{"formula": "Mg2TcO4 (magnesium technetium oxide)", "sg": "No. 44", "xc": "r2SCAN shifted to the HSE06 gap", "threshold energy for direct absorption of 1 per micrometer [eV]": 3.30, "calculated onset–gap separation (E_onset − E_gap) [eV]": 0.16, "threshold energy for direct absorption of 10 per micrometer [eV]": 3.67, "absorption coefficient at 589 nm from direct transitions [per μm]": 0.00, "theoretical maximum power conversion efficiency of a 0.5 μm thick solar cell from direct absorption [%]": 2.2}
{"formula": "C24H32N10NiO10", "sg": "No. 2", "xc": "r2SCAN+rVV10 shifted to the HSE06 gap", "threshold energy for direct absorption of 1 per micrometer [eV]": 3.48, "calculated onset–gap separation (E_onset − E_gap) [eV]": 0.03, "threshold energy for direct absorption of 10 per micrometer [eV]": 4.27, "absorption coefficient at 589 nm from direct transitions [per μm]": 0.00, "theoretical maximum power conversion efficiency of a 0.5 μm thick solar cell from direct absorption [%]": 1.1}
{"formula": "AgIO2F2", "sg": "No. 63", "xc": "r2SCAN+rVV10 shifted to the HSE06 gap", "threshold energy for direct absorption of 1 per micrometer [eV]": 4.44, "calculated onset–gap separation (E_onset − E_gap) [eV]": 0.18, "threshold energy for direct absorption of 10 per micrometer [eV]": 4.61, "absorption coefficient at 589 nm from direct transitions [per μm]": 0.00, "theoretical maximum power conversion efficiency of a 0.5 μm thick solar cell from direct absorption [%]": 0.0}
{"formula": "PbCl2-type ThO2", "xc": "r2SCAN shifted to the HSE06 gap", "threshold energy for direct absorption of 1 per micrometer [eV]": 5.49, "calculated onset–gap separation (E_onset − E_gap) [eV]": 0.45, "threshold energy for direct absorption of 10 per micrometer [eV]": 6.37, "absorption coefficient at 589 nm from direct transitions [per μm]": 0.00, "theoretical maximum power conversion efficiency of a 0.5 μm thick solar cell from direct absorption [%]": 0.0}
{"formula": "Na5I4Br", "sg": "No. 139", "xc": "r2SCAN shifted to the HSE06 gap + SOC", "threshold energy for direct absorption of 1 per micrometer [eV]": 4.50, "calculated onset–gap separation (E_onset − E_gap) [eV]": 0.06, "threshold energy for direct absorption of 10 per micrometer [eV]": 5.75, "absorption coefficient at 589 nm from direct transitions [per μm]": 0.00, "theoretical maximum power conversion efficiency of a 0.5 μm thick solar cell from direct absorption [%]": 0.0}
{"formula": "C5H9NO3S", "sg": "No. 2", "xc": "r2SCAN+rVV10 shifted to the HSE06 gap", "threshold energy for direct absorption of 1 per micrometer [eV]": 3.88, "calculated onset–gap separation (E_onset − E_gap) [eV]": 0.12, "threshold energy for direct absorption of 10 per micrometer [eV]": 3.89, "absorption coefficient at 589 nm from direct transitions [per μm]": 0.00, "theoretical maximum power conversion efficiency of a 0.5 μm thick solar cell from direct absorption [%]": 0.1}
{"formula": "CuZnNiF6 (copper zinc nickel fluoride)", "sg": "No. 102", "xc": "r2SCAN+U shifted to the HSE06 gap", "threshold energy for direct absorption of 1 per micrometer [eV]": 4.41, "calculated onset–gap separation (E_onset − E_gap) [eV]": 0.35, "threshold energy for direct absorption of 10 per micrometer [eV]": 6.11, "absorption coefficient at 589 nm from direct transitions [per μm]": 0.00, "theoretical maximum power conversion efficiency of a 0.5 μm thick solar cell from direct absorption [%]": 0.0}
{"formula": "CaMg5S6 (calcium magnesium sulfide)", "sg": "No. 12", "xc": "r2SCAN shifted to the HSE06 gap", "threshold energy for direct absorption of 1 per micrometer [eV]": 4.71, "calculated onset–gap separation (E_onset − E_gap) [eV]": 0.58, "threshold energy for direct absorption of 10 per micrometer [eV]": 5.31, "absorption coefficient at 589 nm from direct transitions [per μm]": 0.00, "theoretical maximum power conversion efficiency of a 0.5 μm thick solar cell from direct absorption [%]": 0.0}
{"formula": "LuAg(SO4)2", "sg": "No. 11", "xc": "r2SCAN shifted to the HSE06 gap", "threshold energy for direct absorption of 1 per micrometer [eV]": 5.90, "calculated onset–gap separation (E_onset − E_gap) [eV]": 0.81, "threshold energy for direct absorption of 10 per micrometer [eV]": 8.42, "absorption coefficient at 589 nm from direct transitions [per μm]": 0.00, "theoretical maximum power conversion efficiency of a 0.5 μm thick solar cell from direct absorption [%]": 0.0}
{"formula": "CsLi2SbI6", "sg": "No. 148", "xc": "r2SCAN+rVV10 shifted to the HSE06 gap", "threshold energy for direct absorption of 1 per micrometer [eV]": 3.32, "calculated onset–gap separation (E_onset − E_gap) [eV]": 0.05, "threshold energy for direct absorption of 10 per micrometer [eV]": 3.34, "absorption coefficient at 589 nm from direct transitions [per μm]": 0.00, "theoretical maximum power conversion efficiency of a 0.5 μm thick solar cell from direct absorption [%]": 2.1}
{"formula": "Y2GeCl8", "sg": "No. 12", "xc": "r2SCAN+rVV10 shifted to the HSE06 gap", "threshold energy for direct absorption of 1 per micrometer [eV]": 4.11, "calculated onset–gap separation (E_onset − E_gap) [eV]": 0.31, "threshold energy for direct absorption of 10 per micrometer [eV]": 4.92, "absorption coefficient at 589 nm from direct transitions [per μm]": 0.00, "theoretical maximum power conversion efficiency of a 0.5 μm thick solar cell from direct absorption [%]": 0.0}
{"formula": "Cs2ZrF6 (cesium zirconium fluoride)", "sg": "No. 164", "xc": "r2SCAN shifted to the HSE06 gap", "threshold energy for direct absorption of 1 per micrometer [eV]": 9.27, "calculated onset–gap separation (E_onset − E_gap) [eV]": 0.05, "threshold energy for direct absorption of 10 per micrometer [eV]": 9.39, "absorption coefficient at 589 nm from direct transitions [per μm]": 0.00, "theoretical maximum power conversion efficiency of a 0.5 μm thick solar cell from direct absorption [%]": 0.0}
{"formula": "MoO(HSO4)(SO4)", "sg": "No. 14", "xc": "r2SCAN+U+rVV10 shifted to the HSE06 gap", "threshold energy for direct absorption of 1 per micrometer [eV]": 3.48, "calculated onset–gap separation (E_onset − E_gap) [eV]": 0.01, "threshold energy for direct absorption of 10 per micrometer [eV]": 4.40, "absorption coefficient at 589 nm from direct transitions [per μm]": 0.00, "theoretical maximum power conversion efficiency of a 0.5 μm thick solar cell from direct absorption [%]": 0.8}
{"formula": "NaCO2Cl", "sg": "C2/m", "xc": "r2SCAN shifted to the HSE06 gap", "threshold energy for direct absorption of 1 per micrometer [eV]": 6.15, "calculated onset–gap separation (E_onset − E_gap) [eV]": 0.10, "threshold energy for direct absorption of 10 per micrometer [eV]": 7.21, "absorption coefficient at 589 nm from direct transitions [per μm]": 0.00, "theoretical maximum power conversion efficiency of a 0.5 μm thick solar cell from direct absorption [%]": 0.0}
{"formula": "C8H12N2O3", "sg": "P21", "xc": "r2SCAN+rVV10 shifted to the HSE06 gap", "threshold energy for direct absorption of 1 per micrometer [eV]": 7.04, "calculated onset–gap separation (E_onset − E_gap) [eV]": 0.20, "threshold energy for direct absorption of 10 per micrometer [eV]": 7.50, "absorption coefficient at 589 nm from direct transitions [per μm]": 0.00, "theoretical maximum power conversion efficiency of a 0.5 μm thick solar cell from direct absorption [%]": 0.0}
{"formula": "GeSi2O6", "sg": "C2/c", "xc": "r2SCAN shifted to the HSE06 gap", "threshold energy for direct absorption of 1 per micrometer [eV]": 7.28, "calculated onset–gap separation (E_onset − E_gap) [eV]": 0.65, "threshold energy for direct absorption of 10 per micrometer [eV]": 8.09, "absorption coefficient at 589 nm from direct transitions [per μm]": 0.00, "theoretical maximum power conversion efficiency of a 0.5 μm thick solar cell from direct absorption [%]": 0.0}
{"formula": "C12H11ClN2O", "sg": "No. 4", "xc": "r2SCAN+rVV10 shifted to the HSE06 gap", "threshold energy for direct absorption of 1 per micrometer [eV]": 4.22, "calculated onset–gap separation (E_onset − E_gap) [eV]": 0.01, "threshold energy for direct absorption of 10 per micrometer [eV]": 4.26, "absorption coefficient at 589 nm from direct transitions [per μm]": 0.00, "theoretical maximum power conversion efficiency of a 0.5 μm thick solar cell from direct absorption [%]": 0.0}
{"formula": "C4H10ClF2N", "sg": "P21/c", "xc": "r2SCAN+rVV10 shifted to the HSE06 gap", "threshold energy for direct absorption of 1 per micrometer [eV]": 7.33, "calculated onset–gap separation (E_onset − E_gap) [eV]": 0.09, "threshold energy for direct absorption of 10 per micrometer [eV]": 7.62, "absorption coefficient at 589 nm from direct transitions [per μm]": 0.00, "theoretical maximum power conversion efficiency of a 0.5 μm thick solar cell from direct absorption [%]": 0.0}
{"formula": "Cs2NaCoF6 (cesium sodium cobalt fluoride)", "sg": "No. 12", "xc": "r2SCAN+U shifted to the HSE06 gap", "threshold energy for direct absorption of 1 per micrometer [eV]": 4.40, "calculated onset–gap separation (E_onset − E_gap) [eV]": 0.35, "threshold energy for direct absorption of 10 per micrometer [eV]": 5.18, "absorption coefficient at 589 nm from direct transitions [per μm]": 0.00, "theoretical maximum power conversion efficiency of a 0.5 μm thick solar cell from direct absorption [%]": 0.0}
{"formula": "RbSrLaBr6 (rubidium strontium lanthanum bromide)", "sg": "No. 163", "xc": "r2SCAN+rVV10 shifted to the HSE06 gap", "threshold energy for direct absorption of 1 per micrometer [eV]": 5.84, "calculated onset–gap separation (E_onset − E_gap) [eV]": 0.11, "threshold energy for direct absorption of 10 per micrometer [eV]": 6.14, "absorption coefficient at 589 nm from direct transitions [per μm]": 0.00, "theoretical maximum power conversion efficiency of a 0.5 μm thick solar cell from direct absorption [%]": 0.0}
{"formula": "C12H18Cu4I4N4", "sg": "No. 2", "xc": "r2SCAN+rVV10 shifted to the HSE06 gap", "threshold energy for direct absorption of 1 per micrometer [eV]": 3.82, "calculated onset–gap separation (E_onset − E_gap) [eV]": 0.01, "threshold energy for direct absorption of 10 per micrometer [eV]": 4.67, "absorption coefficient at 589 nm from direct transitions [per μm]": 0.00, "theoretical maximum power conversion efficiency of a 0.5 μm thick solar cell from direct absorption [%]": 0.2}
{"formula": "Rb3H3P2O8", "sg": "No. 12", "xc": "r2SCAN shifted to the HSE06 gap", "threshold energy for direct absorption of 1 per micrometer [eV]": 8.12, "calculated onset–gap separation (E_onset − E_gap) [eV]": 1.19, "threshold energy for direct absorption of 10 per micrometer [eV]": 8.85, "absorption coefficient at 589 nm from direct transitions [per μm]": 0.00, "theoretical maximum power conversion efficiency of a 0.5 μm thick solar cell from direct absorption [%]": 0.0}
{"formula": "Na4Pm3YS8 (sodium promethium yttrium sulfide)", "sg": "No. 166", "xc": "r2SCAN shifted to the HSE06 gap", "remark": "4f levels left out", "threshold energy for direct absorption of 1 per micrometer [eV]": 3.74, "calculated onset–gap separation (E_onset − E_gap) [eV]": 0.64, "threshold energy for direct absorption of 10 per micrometer [eV]": 3.84, "absorption coefficient at 589 nm from direct transitions [per μm]": 0.00, "theoretical maximum power conversion efficiency of a 0.5 μm thick solar cell from direct absorption [%]": 0.6}
{"formula": "C8H14N4NiO8", "sg": "No. 15", "xc": "r2SCAN+rVV10 shifted to the HSE06 gap", "threshold energy for direct absorption of 1 per micrometer [eV]": 4.81, "calculated onset–gap separation (E_onset − E_gap) [eV]": 0.13, "threshold energy for direct absorption of 10 per micrometer [eV]": 5.15, "absorption coefficient at 589 nm from direct transitions [per μm]": 0.00, "theoretical maximum power conversion efficiency of a 0.5 μm thick solar cell from direct absorption [%]": 0.0}